Simulation summary

LiSbS2 (Pmmm) | PET-OMat-S (machine-learned potential) | ΔHf: -0.45 eV per atom
WSTe (R3m) | r2SCAN+D3(BJ) | ΔHf: -0.48 eV per atom